Computed values

| Compound | Symmetry | Method | Magnetic moment [μ_B/atom] |
|---|---|---|---|
| α-ZrNCl | Pmmn | r2SCAN+rVV10 | 0.00 |